Calculated properties

- the reaction AlHCl2* → AlHCl* + Cl* on W(110): harmonic transition-state theory on optB88-vdW//rev-vdW-DF2 (remark: the same calculation in rev-vdW-DF2 missed its lab check on barriers) log10 of the forward rate constant in s⁻¹ (200 °C) 12.3, log10 of the forward rate constant in s⁻¹ (300 °C) 12.4, log10 of the forward rate constant in s⁻¹ (400 °C) 12.4, log10 of the backward rate constant in s⁻¹ (300 °C, per site at unit coverages) 9.6, log10 of the reaction probability per collision from the gas (300 °C) 0.0
- fluorinated anatase TiO2(101), with 10.3 F per nm², reaction Ti* + 4 F* + 4 SiCl4(g) → Ti vacancy + TiCl4(g) + 4 SiFCl3(g) at a top Ti atom (originally bonded to 4 O and 2 F), 1.16 nm² cell: r²SCAN+rVV10 (remark: this method missed its lab check on which materials etch) overall reaction energy per atom removed 2.31 eV
- isolated neutral Ag–Sn diatomic system, state: lowest found, ratio: interaction energy / unscreened nuclear repulsion energy: scalar-relativistic r²SCAN (remark: not checked against measurements) screening function (1.4 Å apart) 0.00189, screening function (1.5 Å apart) 0.00128, screening function (1.6 Å apart) 0.000859, screening function (1.8 Å apart) 0.000336, screening function (2 Å apart) 7.29e-05, screening function (2.2 Å apart) -5.71e-05
- gas-phase ion-pair formation e⁻ + MoCl4(NMe2) → MoCl4⁻ + NMe2⁺ + e⁻: B2GP-PLYP-D3(BJ)//ωB97X-D3(BJ) (remark: not checked against measurements; spin-contaminated; a ground state's spin is unsure; the ion is taken intact, though it has a lower isomer) thermochemical threshold energy at 0 K 8.02 eV